| compound | space group | case | theory | computed direct band gap [eV] | measured |
|---|---|---|---|---|---|
| SrMg₂As₂ | I4/mmm | - | DFT-PBEsol | 1.040 | - |
| Li₂PbGeS₃Se | Cm | (010)-plane biaxial strain: -2% | LAK | 2.846 | - |
| Sn₂GeSi | R3m | - | hybrid DFT (HSE06) | 0.501 | - |
| CaPb₂F₆ | Immm | - | hybrid DFT (HSE06) | 6.174 | - |
| ZnTe | P6422 | - | HLE17 | 0.880 | ZnTe (sphalerite, F-43m): band gap 2.25 eV (at Γ) |
| HgGaBr | P3m1 | - | TM | 1.545 | - |
| BaCa₂Pb₃S₆ | C2/m | - | DFT (r2SCAN) | 2.026 | - |
| NaBO2 | Cc | - | evGW0@r²SCAN | 7.738 | - |
| LiAgB₂S₄ | I4̄ | - | hybrid DFT (HSE06) | 3.458 | - |
| Li₃PSe₄ | Pmn2₁ | at 3 gigapascals | M06 | 3.847 | - |
| TlF | P4/nmm | at 1.5 gigapascals | r²SCAN+rVV10 | 3.181 | - |
| B2PSb | R3m | -1% uniaxial strain along [11-20] | DFT (r2SCAN) | 1.181 | - |